Simulation summary

[OFR2] Sc3Fe2RuSi3 [Amm2] (remark: doubtful: it includes the strain energy of another functional's geometry): mixing energy relative to ScRuSi and ScFeSi in the P-62m structure = 0.202 meV per atom